Computed values

Crystal	Space group	System	Theory	Remark	Highest phonon wavenumber at q = 0 (without LO–TO splitting) [cm-1]
B4P2AsSb	Amm2	-	PBEsol	without LO-TO splitting	748
NbRu3Si2	P4/mmm	-	PET-OMat-S (machine-learned potential)	without LO-TO splitting	393
ScInS2	P63/mmc, #194	-	HSE06	without LO-TO splitting	377
CoTaO3	R-3, #148	lattice parameters set to CoVO3 values	PET-OMat-S (machine-learned potential)	without LO-TO splitting	680
Ti2Zn	P-62m, #189	-	PBEsol	without LO-TO splitting	321
Sr3Ag2Cu2P4	P-3m1, #164	-	PBEsol	without LO-TO splitting	324
Ti10CdIn	C2/m, #12	-	r2SCAN	without LO-TO splitting	263
cubic antiperovskite Ba3SnN	-	-	vdW-DF2	without LO-TO splitting	106
Ag3BiS2Te2	C2	-	r2SCAN	without LO-TO splitting	240
CoPt4Ni	P4/mmm, #123	+2.25% uniaxial strain parallel to [100]	PBEsol	without LO-TO splitting	248
InPb	P4/mmm, #123	lattice parameters set to InSn values	r2SCAN	without LO-TO splitting	87
AgTeF6	Fm-3m, #225	-	PBEsol	without LO-TO splitting	458